First-principles data

bare Ru(0001), reaction HfCpCl3 → Hf(C5H5)Cl2* + Cl* (HfCpCl3 = trichloro(cyclopentadienyl)hafnium) at a full inhibitor layer of (dimethylamino)trimethylsilane (bound by SiMe3(NMe2) → SiC5H14N* + ½ H2; 1.9 per nm²), 1.57 nm² cell, gas at 10 Pa; transition-state theory on r²SCAN+rVV10 (remark: not checked against measurements; from a constrained structure, not a true saddle; the inhibitors move aside, over an unknown barrier; the top may be a constrained point on the way into the layer; with estimated vibrations); Arrhenius activation energy for reaction from the adsorbed state (250 °C) 0.45 eV; log10 of the forward prefactor in s⁻¹ at 250 °C, with the adsorbed state as the initial state 12.1; base-10 logarithm of the unimolecular rate constant from the adsorbed state in s⁻¹ at 250 °C 7.7; log10 of the back-reaction rate constant in s⁻¹ at 250 °C 0.1; log10 of the site-normalized forward reaction rate in s⁻¹ at 250 °C, treating the reaction as irreversible -2.2
gaseous InBrI⁺, singlet, cation of: bromoiodoindium; ωB97X-D3(BJ); harmonic vibrational frequency of mode 1 of 4 (ascending order) 63 cm⁻¹; harmonic vibrational frequency of mode 2 of 4 (ascending order) 64 cm⁻¹; harmonic vibrational frequency of mode 3 of 4 (ascending order) 211 cm⁻¹; harmonic vibrational frequency of mode 4 of 4 (ascending order) 366 cm⁻¹